Computed values

clean W(110) surface, reaction [S]* + Hf(NEtMe)4 → NEtMe* + [S]Hf(NEtMe)3* (Hf(NEtMe)4 = tetrakis(ethylmethylamido)hafnium) at a full inhibitor layer of butanethiol (bound by BuSH → C4H9* + S* + ½ H2; 2.7 per nm²), 1.48 nm² supercell; r2SCAN+rVV10 (remark: an unconfirmed saddle); reacting Hf-S distance at the transition state: 4.23 Å; reacting Hf-N distance at the transition state: 2.19 Å; reacting N-W distance at the transition state: 2.82 Å
non-crystalline HfO2 with 6.7 surface OH groups per square nanometer, reaction [C4H9S]* + Hf(MeCp)2Me(OMe) → Me* + [C4H9S]Hf(MeCp)2(OMe) (Hf(MeCp)2Me(OMe) = methoxo(methyl)bis(methylcyclopentadienyl)hafnium) at a full inhibitor layer of butanethiol (bound by BuSH + OH* → C4H9S* + H2O; 3.3 per nm²), 1.19 nm² supercell; r2SCAN+rVV10 (remark: one patch of a glass that a learned potential made); d_short(Hf-S) of the reacting pairs at the TS: 2.74 Å; transition-state Hf-S distance of the reacting pairs, longer of the two: 3.12 Å; d_short(C-Hf) of the reacting pairs at the TS: 2.48 Å; transition-state C-Hf distance of the reacting pairs, longer of the two: 2.65 Å